Calculated properties

Calculations on the removal of one surface atom as SiF2(g) on clean (2×2) adatom-reconstructed Si(111) surface, with rest atoms, after uptake of 3.9 F atoms/nm² (1.53 nm² cell) with rev-vdW-DF2//r²SCAN+rVV10 (remark: not checked against measurements; an upper bound) yield a removal energy (at the easiest site found, with any ligands taken from the surface) of 3.48 eV.
With r2SCAN, we obtain for an H atom (of a hydroxyl; nearest O at 0.968 and 2.43 Å; its O has Ga at 1.94 Å (which has 5 O), In at 2.36 Å (6 O)) at interstitial H (charge -1; as a hydroxyl; nearest metals Ga at 2.4 Å, Ga at 2.7 Å, In at 2.8 Å, In at 3.0 Å and Ga at 3.1 Å) in a-InGaZnO (In:Ga:Zn = 1:4:1) (remark: such values missed their lab check, which had only other elements; a learned potential made the glass; metals trap two of the electrons, and in HSE06 such forms are almost never as stable as charge +1) a quadrupole coupling C_Q of ²H of 0.294 MHz and a field-gradient asymmetry η of 0.07.
With ωB97M-V/SMD//B3LYP-D4, we obtain for the intermediate in the aqueous cleavage of the Hf-N bond of HfF3-NH2 (a cluster model of the oxidised surface of a nitride of Hf) by HF (3 further explicit waters, etchant at 1 mol/L, a path on which the metal first binds the new group; at this point: with the bond whole and a new group other than water on the metal) a Hf-N Wiberg bond order (bond to the leaving group) of 0.35, an intrinsic atomic orbital charge on the central Hf of 1.90 e, an intrinsic atomic orbital charge on the leaving N of -0.81 e and a Hf-O Wiberg bond order (new bond) of 0.40.
With B2GP-PLYP-D3(BJ)//ωB97X-D3(BJ), we obtain for the gas-phase electron–BCl₂(NiPr₂) collision process yielding the BCl(NiPr₂)⁺ fragment ion, a neutral Cl atom and 2 free electrons (remark: not checked against measurements) a thermochemical threshold energy at 0 K of 10.84 eV.
Calculations on the gas-phase dissociative electron attachment e⁻ + S(NMe2)2 → S(NMe2) + NMe2⁻ with r²SCAN-D4//ωB97X-D3(BJ) (remark: not checked against measurements) yield a thermochemical threshold energy at 0 K of 1.38 eV.
Calculations on the reaction Si* + 4 CH3OH(g) → Si vacancy holding 4 H + Si(OCH3)4(g) at a top Si atom (originally bonded to 4 O) on amorphous SiO₂ presenting 1.4 free OH per nm² (1.45 nm² cell) with r²SCAN+rVV10 (remark: this method missed its lab check on which materials etch; a state may be metastable; another Si also takes a fifth neighbour, which the equation doesn't show; one patch of a glass that a learned potential made; the site is in a strained three-membered ring; the surface is metastable, as it has a lower form) yield an overall reaction energy per atom removed of -2.61 eV.
Calculations on an O atom (bonded to 1 In and 3 Zn; 3.11 Å from the defect) at an O vacancy (charge +2; the missing O was bonded to 1 In and 3 Zn; nearest metals Zn at 2.0 Å, Zn at 2.2 Å, Zn at 2.5 Å, In at 2.6 Å and In at 3.3 Å) in amorphous In-Zn oxide (In:Zn = 1:5) with HSE06 on r²SCAN geometries (remark: such values missed their lab check; a learned potential made the glass) yield a quadrupole coupling C_Q of ¹⁷O of -1.78 MHz.
Calculations on the reaction CH3OH* → CH3O* + H* on Mo(321) precovered with 2.7 CH2CHCH2 per nm² (1.11 nm² cell) with rev-vdW-DF2 yield a O-H distance in the transition state (breaking bond) of 1.27 Å, a magnitude of the transition state's imaginary frequency (rigid slab) of 1292 cm-1, a net Bader charge on the adsorbate in the transition state of -0.42 e and a zero-point correction to the forward barrier of -0.18 eV.
Calculations on a shorted capacitor of wurtzite Al0.67Sc0.33N (0001) on Mo(110) and under Ti-ended TiN(111) (8 cation planes thick, ordered alloy with zigzag chains of the rarer cation, bcc Mo and rock-salt TiN strained to fit the film, abrupt single-domain model, at the bottom electrode) with PBEsol with a finer k-mesh on r²SCAN+rVV10 geometries (remark: the same calculation in r2SCAN+rVV10 missed its lab check; the top electrode is strained by up to 5.6%; includes any change in the interface's bonding) yield a change in the electron barrier on polarization switching (pointing away from the electrode minus toward it) of -0.31 eV.
Calculations on the reaction Hf-O + CH3OH → Hf-OCH3 + H-O of one molecule with one Hf-O bond in HfSiO₄ in the amorphous state (at one 2.19 Å bond picked as typical, with the attacked Hf bonded to 7 O, and the leaving O to 1 Si and 2 Hf at angles of 87° and 136° to the bond) with PBE0-D3(BJ) on r²SCAN+rVV10 geometries (remark: a learned potential made the glass) yield a calculated gap of the cell at Γ (before the molecule comes) of 6.72 eV and a calculated gap of the cell at Γ (with the molecule beside it, before it reacts) of 6.81 eV.
With r2SCAN, we obtain for a Zn atom (bonded to 4 O; 3.38 Å from the defect) (the lower in shift of 2 such) at interstitial H (charge -1; as H on metal; nearest metals Zn at 1.7 Å, Zn at 1.8 Å, Zn at 2.4 Å, Zn at 3.0 Å and Zn at 3.3 Å) in amorphous In-Zn oxide (In:Zn = 1:3) (remark: not checked against measurements; a learned potential made the glass; it may ionize in a larger cell; usually not the lowest form at this charge; without the cell's charged background, about 0.2 eV higher per unit of positive charge; with the core hole its sign may differ) an initial-state Zn 1s binding-energy shift (relative to its element's mean in the defect-free film) of -0.15 eV and an initial-state Zn 1s binding-energy shift (relative to the same atom without the defect) of -0.03 eV.
Calculations on a Si atom (in H7NSi3; bonded to 3 H and N) of reacted trisilylamine (split into H8NSi3 (on Hf and O) and H (on Hf)) on bare m-HfO₂(001) surface (coverage 0.95 per nm²) with PBEsol ΔSCF on r²SCAN+rVV10 geometries (remark: not checked against measurements; the surface is metastable, as it has a lower form; other products may be lower) yield a core-level Si 2p3/2 binding-energy shift (relative to Si bonded to 3 H and N in gaseous SiH3(NSi2H6)) of -0.78 eV.
Calculations on the Ta_Zr-La_Zr complex in monoclinic O₂Zr (charge 0, atom: O with 1 Ta at 1.94 Å, 1 Zr at 2.12 Å and 1 La at 2.45 Å, 1.9 Å from the defect) with r²SCAN ΔSCF (remark: such values missed their lab check) yield a core-level O 1s binding-energy shift (relative to the same site in the perfect crystal) of 0.10 eV, a core-level O 1s binding-energy shift (relative to the mean over O's sites in the perfect crystal) of -0.13 eV, an initial-state part of the O 1s shift (relative to the same site in the perfect crystal) of 0.21 eV and a final-state (screening) part of the O 1s shift (relative to the same site in the perfect crystal) of -0.11 eV.
With rev-vdW-DF2, we obtain for a 0°-aligned MoS₂ bilayer undergoing interlayer slip from AbA-BcB to AbA-CaC stacking (under a vertical pressure of 4 GPa, sites lettered from the bottom, anions in capitals) (remark: not checked against measurements; this method probably binds layers somewhat too strongly) a sliding barrier of 39.53 meV per unit cell and a sliding barrier per area of 4.561 meV/Å².
With r²SCAN+rVV10//rev-vdW-DF2, we obtain for F* on Al/Ru-terminated RuAl(110) (remark: the same calculation in rev-vdW-DF2 missed its lab check on binding energies; the slab's lower magnetic state isn't used) a harmonic free energy of adsorption at 10 Pa (200 °C) of -3.60 eV, a harmonic free energy of adsorption at 10 Pa (300 °C) of -3.40 eV and a harmonic free energy of adsorption at 10 Pa (400 °C) of -3.19 eV.
Calculations on Mo substituting for Al at the Σ5 (310)[001] symmetric tilt grain boundary in θ-CuAl2 (one solute atom per 0.91 nm²) with PBEsol (remark: not checked against measurements) yield a segregation energy from a substitutional site in bulk CuAl2 (negative if bound) (most stable site) of -0.53 eV.
With HSE06, we obtain for the Fᵢ-Ca_Ga complex in hexagonal GaN (charge -1, spin 1/2, about C1 symmetry, nucleus: Ga with 4 N at 1.93 to 1.97 Å, 1.97 Å from the atom with the most spin) (remark: the isotropic part lacks core polarization) an isotropic ⁶⁹Ga hyperfine coupling a of -77.8 MHz and an axial ⁶⁹Ga hyperfine coupling b (A∥ = a + 2b) of -2.04 MHz.
With r²SCAN+rVV10, we obtain for a lone indium (In) atom on free-standing pristine monolayer 1H-WSe₂, lattice stretched 2% in both in-plane directions (remark: this method missed its lab check) a binding energy (at its deepest site, against the free atom, positive if bound) of 1.09 eV, an energy relative to the free atom (at the transition state for passing through) of 3.36 eV, an energy relative to bulk In (at its deepest site) of 1.56 eV and an energy relative to bulk In (at the transition state for passing through) of 6.01 eV.
Calculations on the La_Zr-Al_Zr complex in HfO₄Zr (space group Pc, #7) (polar orthorhombic phase, Hf and Zr in alternate (001) planes, charge -1, spin 1/2, about C1 symmetry, nucleus: O with 1 O at 2.09 Å, 2 Hf at 2.14 to 2.21 Å and 1 Zr at 2.15 Å, with the most spin) with r²SCAN on HSE06 geometries (remark: this charge is never the stable one; in a test radical the isotropic part was over 25% off the all-electron value) yield an isotropic ¹⁷O hyperfine coupling a of -105 MHz and an axial ¹⁷O hyperfine coupling b (A∥ = a + 2b) of -78.0 MHz.
Calculations on an Al atom (bonded to 3 O at 1.78 to 1.86 Å and 1 Al at 2.67 Å; 1.6 Å from the defect's centre; 4.0 Å into the amorphous Al2O3 from the interface) at an O vacancy (charge -2; 5.2 Å into the amorphous Al2O3 from the interface) in a stack of a-Al₂O₃ on a-SiO₂ with HSE06 ΔSCF (remark: atoms' shifts narrowly missed their lab check; one small model of the interface; the frozen core made Al's shifts 12% off in test molecules) yield a core-level Al 2p binding-energy shift (relative to the mean line inside the amorphous Al2O3 without the defect) of -2.11 eV.
With HSE06 on r²SCAN geometries, we obtain for a Zn atom (bonded to 4 O; to 3 O without the defect; 3.46 Å from the defect) at an O vacancy holding one H (charge +1; as H on metal; the missing O was bonded to 2 Ga and 1 Zn; nearest metals Ga at 1.9 Å, Ga at 2.0 Å, Zn at 2.6 Å, Zn at 3.0 Å and Zn at 3.4 Å) in amorphous oxide of Ga and Zn in the atomic ratio 1:5 (remark: such values missed their lab check; a learned potential made the glass; the sign means little, as η is near 1) a quadrupole coupling C_Q of ⁶⁷Zn of -38.6 MHz.
With rev-vdW-DF2//r²SCAN+rVV10, we obtain for the etch step *OH + *OH → *O + H2O(g) (H2O forming from OH and a neighbouring OH; once the site has reacted with 2 HBr) on pristine bixbyite Y₂O₃(111) (1.94 nm² cell) (remark: not checked against measurements; other bonds change too; the initial surface may have a lower form) a reaction energy (to the separated products, at the best site found) of 2.90 eV.
Calculations on the exchange reaction GaF₃(g) + SiCl(CH₃)₃(g) → GaClF₂(g) + SiF(CH₃)₃(g) with PW6B95-D3(BJ)//ωB97X-D3(BJ) (remark: not checked against measurements) yield a reaction enthalpy at 298 K of -74.8 kJ/mol.
Calculations on interstitial Co in CaF2 (space group Fm-3m) with HSE06 (remark: a lower state may be missing; less sure for a partly filled d or f shell; the host's gap may be too narrow; this method missed its lab check) yield a transition level above valence band (+2/+1) of 5.38 eV, a transition level below conduction band (+2/+1) of 4.07 eV, a transition level above valence band (-1/-3) of 8.77 eV and a transition level below conduction band (-1/-3) of 0.67 eV.